First-principles data

With WC, we obtain for the KAuS3(001) surface in No. 15 (film 13.8 angstroms in thickness) an electron affinity χ of 3.0 eV.

With r²SCAN, we obtain for In4N2PAs in No. 156 a lattice parameter a of 3.875 Å and a c-axis lattice parameter of 12.82 Å.

With MS-PBEl, we obtain for a neutral lutetium vacancy (V_Lu) in YLuSc2O6 in No. 146 (40-site supercell) a cell spin magnetic moment of 3 Bohr magnetons and a largest on-site spin moment of 0.583 Bohr magnetons.

With mBEEF, we obtain for Y3ScRh4Te4 in No. 215 an electron band mass of 0.13 m0.